First-principles data

1. Ge2N2O in Cmc21, -0.8% biaxial strain in the (001) plane: HSE06 theoretical lowest direct bandgap 4.719 eV
2. SrZnW2O8 in No. 82: HSE06 theoretical lowest direct bandgap 4.219 eV